DFT results

When Hf_{Y} in a sheet of yttrium iodide (YI3) (1 in every 8 substituted) is calculated with SevenNet-0+D3(BJ) (machine-learned potential), the substitution energy E_sub is 2.4 eV.